First-principles data

[hybrid DFT (HSE06)] Ni3Cu2Al in #12 (remark: doubtful): calculated VBM–CBM gap = 0.00 eV
[DFT (r2SCAN)] K2HgTe2 in #12: volume = 44.0 Å3/atom
[DFT (LDA)] Mg2C3 in Pnnm, (100) surface, 15.8 Å film (remark: doubtful: it includes the strain energy of another functional's geometry): specific surface energy = 1.57 J/m²
[DFT (r2SCAN)] GeTe3 in P4/mmm: volume = 29.9 Å3/atom
[r2SCAN+rVV10] SrTl2O2 in R-3m, In substituting for Tl, 1 in 14: substitution energy E_sub = -0.12 eV
[optB88-vdW] 2H-niobium(IV) selenide in #194, substitutional tellurium impurity at the selenium site, on 1 of 16 sublattice sites (remark: doubtful: the cells may differ in a second way, such as a distortion that only some of them made, so their differences needn't come from the stated change): electronic density of states near the Fermi level (within about 0.4 eV) = 0.714 states/eV per atom
[hybrid DFT (HSE06)] BaSr2La4O9 in #146: mass per unit volume = 5.579 g/cm3, average nearest-neighbour interatomic distance = 2.364 Å, length of lattice vector a = 6.239 Å, c-axis lattice parameter = 26.82 Å, mean interatomic distance between barium and its 3 nearest neighbouring atoms = 2.558 Å, mean interatomic distance between strontium and its 3 nearest neighbouring atoms = 2.512 Å
[DFT (r2SCAN)] Sc6In2O (111) surface in #225, slab thickness = 20.5 Å: electronic density of states near the Fermi level (within about 0.2 eV) = 1.176 states/eV per atom
[hybrid DFT (HSE06)] Mg2RhAl3 in #194, neutral antisite aluminum on the rhodium sublattice, calculated in a cell of 36 atoms: electronic density of states near the Fermi level (within about 0.4 eV) = 0.279 states/eV per atom
[HISS+SOC] Ga2AlSb3 (10-10) surface in #186, slab thickness = 11.2 Å: electron affinity χ = 3.91 eV
[GAM] Ti4Ta4W3 in C2/m, (110) surface, 8.9 Å film: calculated VBM–CBM gap = 0.00 eV
[mBEEF] Sr3CaAl8 in P3m1, Na substituting for Sr (next to 12 Al and 4 Sr), 1 in 9 (remark: doubtful: the cell isn't fully relaxed): substitution energy E_sub = 0.73 eV
[DFT-PBEsol] Sn2SO3 in R-3m: calculated VBM–CBM gap = 1.84 eV
[DFT (LDA)] fergusonite LuNbO4 in C2/c, Ca substituting for Lu, 1 in 4 (remark: doubtful: it includes the strain energy of another functional's geometry): substitution energy E_sub = 3.90 eV
[DFT-PBEsol] HfVO4 in P2/c, (010) surface, 10.2 Å film: specific surface energy = 0.86 J/m²
[PET-MAD-S 1.6 (machine-learned potential)] A15 Ta3Au in #223, substitutional sodium impurity at the gold site, on 1 of 8 sublattice sites: substitution energy E_sub = 3.65 eV
[HISS] CrIr3 (111) surface in #221, slab thickness = 6.5 Å: calculated VBM–CBM gap = 0.00 eV
[PET-OMat-S (machine-learned potential)] LaIr3Ni2 in P6/mmm, Pd substituting for Ni, 1 in 12: substitution energy E_sub = 0.21 eV
[DFT (r2SCAN)] ordered Cd0.8Hg0.2S0.4Se0.6 in #1, substitutional phosphorus impurity at the sulfur site (next to 4 Cd), on 1 of 6 sublattice sites: length of lattice vector a = 4.265 Å, lattice constant b = 6.033 Å, c-axis lattice parameter = 11.32 Å, average of the 4 shortest interatomic distances from the doping site = 2.500 Å, relative variation of the volume per atom = -0.083 %
[r2SCAN+D3(BJ)] TiSnS4 in #164, neutral sulfur vacancy (site 4 of 4), calculated in a cell of 36 atoms: total spin moment per cell = 2 Bohr magnetons, maximum site-projected spin moment = 0.502 Bohr magnetons
[hybrid DFT (HSE06)] Ca2Pt4AgGa3 in #115, neutral platinum vacancy (site 3 of 3), calculated in a cell of 40 atoms: electronic density of states near the Fermi level (within about 0.4 eV) = 0.294 states/eV per atom
[DFT-PBEsol] CuPtSb in #216: electronic density of states near the Fermi level (within about 0.2 eV) = 0.460 states/eV per atom, mean Fermi speed = 8.784 10⁵ m/s, isotropic shear modulus μ (Hill approximation) = 5.40 GPa, Young's modulus E in the Hill approximation = 16.00 GPa, elastic modulus C11 = 138.6 GPa, elastic modulus C12 = 135.2 GPa
[HSEsol] 3R-tungsten(IV) sulfide in #160, two-dimensional crystal, 1L: electron affinity χ = 3.83 eV
[DFT-PBEsol] TaW2S4Se2, substitutional vanadium impurity at the tantalum site in a sheet, on 1 of 5 sublattice sites: length of lattice vector a = 3.238 Å, lattice constant b = 16.85 Å, geometric thickness (center to center of the outermost atoms) = 3.288 Å, average of the 6 shortest interatomic distances from the doping site = 2.417 Å, areal strain based on area per atom = -0.678 %
[PET-OMat-S (machine-learned potential)] RhAl6Ge2 in P-62m: elastic modulus C11 = 101.9 GPa, elastic modulus C12 = 102.7 GPa, elastic modulus C13 = 54.10 GPa, elastic modulus C33 = 98.95 GPa, elastic modulus C44 = 14.73 GPa
[DFT-PBEsol] Ca3Pd2In3Ge in #157, neutral antisite indium on the calcium sublattice, 27-atom supercell, elemental reference states: energy of formation = 1.06 eV
[DFT (r2SCAN)] La2Rh3AuGa4 in #115, neutral rhodium vacancy (4-fold site), 30-atom supercell, elemental reference states: energy of formation = 1.11 eV
[mBEEF] MgRuPb2O6 in #12, substitutional antimony impurity at the lead site, on 1 of 6 sublattice sites: electronic density of states near the Fermi level (within about 0.4 eV) = 0.207 states/eV per atom, spin polarization near the Fermi level = 72.31 %, total spin moment per cell = 7 Bohr magnetons, maximum site-projected spin moment = 1.761 Bohr magnetons
[r2SCAN+D3(BJ)] CaMgP2TeSe5 in #1: formation energy from the elements = -0.81 eV/atom
[HISS] Cu2ZrS3 in #11, two-dimensional crystal, 2L (remark: doubtful: the cells may differ in a second way, such as a distortion that only some of them made, so their differences needn't come from the stated change): VBM depth below vacuum = 6.08 eV
[rMS-RPBEl] Sr2Pd2In3 in #12 (remark: doubtful: it includes the strain energy of another functional's geometry): formation energy from the elements = -0.61 eV/atom
[hybrid DFT (HSE06)] UBC in Cmcm, (100) surface, 7.2 Å film: workfunction = 3.32 eV